Crystal; Symmetry; Functional; Result
BaYCuSeS2; Cmcm, orthorhombic; r2SCAN meta-GGA; "a-axis hole mass mh,a 0.48 m_0; hole mass parallel to the c-axis 1.2 m_0; mh* along b 3.1 m_0"
Sr3Ga2Si2; Immm; r2SCAN meta-GGA; "average Bader charge of Sr 1.33 e; average Bader charge of Ga -0.57 e; average Bader charge of Si -1.42 e"
RbNpV2O8; C2/m, monoclinic; r2SCAN meta-GGA; calculated E_gap 0.83 eV
C16H16N2O; P-1, triclinic; r²SCAN+rVV10; ΔEf -0.04 eV per atom
Rh6In2Sn3B2; P-62m; r2SCAN meta-GGA; "L* value 75; CIE a* 0.00; yellowness (b*) 5; C* 5"
V3CP; Pnma, orthorhombic; r2SCAN meta-GGA; "400–700 nm absorption cross section per volume of a sphere in water in the small-particle limit 14 μm²/μm³; 700–1350 nm absorption cross section per volume of a sphere in water in the small-particle limit 4.1 μm²/μm³"
LaTh4Se5; C2/m, monoclinic; r²SCAN+rVV10; "electric field gradient (EFG) Vzz at lanthanum nuclei 0.61 ×10²¹ V/m²; quadrupole asymmetry parameter for lanthanum 0.98; absolute value of the nuclear quadrupole coupling constant of lanthanum 3.02 MHz; highest pure quadrupole resonance frequency of lanthanum 0.581 MHz"
YScCo2Ga; Imm2, orthorhombic; r2SCAN meta-GGA; "electric field gradient (EFG) Vzz at yttrium nuclei -5.41 ×10²¹ V/m²; quadrupole asymmetry parameter for yttrium 0.92; electric field gradient (EFG) Vzz at scandium nuclei -2.84 ×10²¹ V/m²; quadrupole asymmetry parameter for scandium 0.78; absolute value of the nuclear quadrupole coupling constant of scandium 15.1 MHz; highest pure quadrupole resonance frequency of scandium 3.02 MHz"